DFT results

chlorinated monoclinic HfO2(-111), with 2.3 terminal Cl and 6.9 bridging Cl per nm², recoil ejection of HfCl from the surface, kick along the outward normal to the group HfCl as a whole with ligands that it shared with its neighbours, which has 6 Hf-O, 1 Hf-Cl and 1 Cl-Hf bonds to the surface and whose Hf lies 2.88 Å below the highest atom, 1.31 nm² cell at 0 K, one trajectory after a recoil of 15.58 eV
functional: r2SCAN molecular dynamics
remark: may be off, as the trajectory didn't conserve energy well
gain in potential energy (at 137.69 fs): 9.03 eV
gain in potential energy (at 167.68 fs): 9.16 eV
gain in potential energy (at 203.68 fs): 9.83 eV
gain in potential energy (at 236.68 fs): 9.93 eV
gain in potential energy (at 272.68 fs): 9.85 eV
gain in potential energy (at 308.68 fs): 10.79 eV

Si(100)-(2×1):H with one H per dimer Si atom, one impact of a neutral 25 eV H atom, incident along the surface normal, on a trajectory passing 1.92 Å from the Si atom 1.2 Å below the top and 0.14 Å from the Si atom 2.5 Å below the top, substrate at 0 K, depth measured down from the topmost host atom, negative above it
functional: r2SCAN molecular dynamics
remark: the pseudopotentials make the closest collision's repulsion too low; one trajectory, not a mean
gain in potential energy (at 59.2 fs): 3.44 eV
gain in potential energy (at 99.5 fs): 1.74 eV